{"formula": "Cd2ZnSSe2", "sg": "Cm", "xc": "HSE06@PBE", "theoretical lowest direct bandgap [eV]": 1.627}
{"formula": "stumpflite (PtSb)", "case": "(10-10)-oriented surface, 11.0 Å thick film", "xc": "DFT (PBE)", "near-Fermi-level density of states (DOS, window half-width ≈ 0.2 eV) [states/eV per atom]": 0.458}
{"formula": "FeCo2(001) surface", "sg": "Cmcm", "case": "6.1 Å thick film", "xc": "DFT (PBEsol)", "mean NN distance [angstrom]": 2.420, "vertical distance between the film's topmost and bottommost nuclei [angstrom]": 4.207, "shortest nearest-neighbor distance [angstrom]": 2.390}
{"formula": "In4AlGaN6", "sg": "Cm", "xc": "DFT (PBE)", "incompressibility [GPa]": 138}
{"formula": "Mg2ZnO3(010) surface", "sg": "Immm", "case": "6.4 Å thick film", "xc": "PBEsol+D3(BJ)", "E_vac − E_VBM [eV]": 4.93}
{"formula": "GeSi2N4", "sg": "Pm", "case": "Al at the Ge position (site 1 of 2), on 1 of 4 sublattice sites", "xc": "r2SCAN meta-GGA", "lattice constant a [angstrom]": 7.751, "cell length b [angstrom]": 2.958, "unit-cell edge length c [angstrom]": 7.754, "⟨d⟩ from the doped site to its 4 NNs [angstrom]": 1.814, "volume change per atom [%]": 0.173}
{"formula": "α-AlF3(10-10) surface", "case": "7.1 Å thick film", "xc": "DFT (PBEsol)", "electron affinity (EA) [eV]": 3.69}
{"formula": "ZnCl2", "sg": "R-3m", "case": "2D form, N = 3 layers", "xc": "rev-vdW-DF2", "theoretical bandgap [eV]": 4.18}
{"formula": "NbMo", "sg": "Cmmm", "xc": "DFT (PBEsol)", "near-Fermi-level density of states (DOS, window half-width ≈ 0.2 eV) [states/eV per atom]": 0.630, "mean Fermi velocity ⟨v_F⟩ [10⁵ m/s]": 7.464}
{"formula": "RhPtO4", "sg": "Cmmm", "case": "Bi substituting for Pt, 1 in 4", "xc": "DFT-LDA", "remark": "doubtful: it includes the strain energy of another functional's geometry", "ΔE_sub [eV]": 0.20}
{"formula": "CdGeN2", "sg": "P3m1", "case": "(11-20) surface, 9.9 Å film", "xc": "DFT (PBEsol)", "mean NN distance [angstrom]": 1.910, "vertical distance between the film's topmost and bottommost nuclei [angstrom]": 9.014, "shortest nearest-neighbor distance [angstrom]": 1.744}
{"formula": "In2PAs", "sg": "P3m1", "case": "neutral P-on-In antisite (next to 1 As and 3 P), 36-atom cell, from the pure elements", "xc": "PET-OMat-S+D3(BJ) (machine-learned potential)", "defect formation energy [eV]": 2.12}
{"formula": "ordered GaSe0.625S0.375", "case": "2D form", "xc": "DFT (PBE)", "remark": "doubtful", "electron affinity (EA) [eV]": 3.98}
{"formula": "cubic Na3SbSe4(001) surface", "sg": "I-43m", "case": "7.4 Å thick film", "xc": "DFT (PBE)", "theoretical bandgap [eV]": 1.64}
{"formula": "In5GaTe5Se", "case": "2D form", "xc": "DFT (PBE)", "theoretical bandgap [eV]": 1.24}
{"formula": "BiSbSe2Te", "case": "neutral vacancy on the Sb sublattice in a sheet, 20-atom host supercell, chemical potentials taken from the elemental phases", "xc": "DFT-LDA", "defect formation energy [eV]": 2.54}
{"formula": "AlCl3", "case": "2D form", "xc": "HSE06+D3(BJ)", "E_vac − E_VBM [eV]": 8.97}
{"formula": "Ta2NbVO10", "sg": "Pm", "xc": "r2SCAN+rVV10", "theoretical largest energy gap near the Fermi level [eV]": 1.730, "theoretical HOMO-LUMO energy gap ΔE_HL [eV]": 1.730}
{"formula": "PbSb2Te4", "sg": "R-3m", "xc": "LDA (VWN)", "theoretical lowest direct bandgap [eV]": 0.253}
{"formula": "HfSiN2O", "sg": "P21", "case": "Ga substituting for Si, 1 in 6", "xc": "DFT (PBE)", "remark": "doubtful: the moment doesn't fit the electron count, so bands are partly filled on this k-mesh", "theoretical largest energy gap near the Fermi level [eV]": 3.543, "theoretical HOMO-LUMO energy gap ΔE_HL [eV]": 0.000}
{"formula": "ordered Sr0.5Ca0.5H2(010) surface", "sg": "Pmc21", "case": "6.9 Å thick film", "xc": "DFT (PBEsol)", "E_vac − E_VBM [eV]": 4.00}
{"formula": "ordered Ge0.4375Si0.5625", "sg": "Pm", "case": "Al at the Si position (site 5 of 9), on 1 of 18 sublattice sites", "xc": "PET-OMat-S (machine-learned potential)", "ΔE_sub [eV]": 0.43}
{"formula": "HfTiSe4", "sg": "I41/amd", "case": "(110) surface, 6.2 Å film", "xc": "DFT (PBEsol)", "mean NN distance [angstrom]": 2.459, "vertical distance between the film's topmost and bottommost nuclei [angstrom]": 5.830, "shortest nearest-neighbor distance [angstrom]": 2.414}
{"formula": "CsKO", "sg": "F-43m", "xc": "DFT-LDA", "lattice constant a [angstrom]": 6.566, "D_calc [g/cm^3]": 4.412, "mean NN distance [angstrom]": 2.843, "shortest nearest-neighbor distance [angstrom]": 2.843}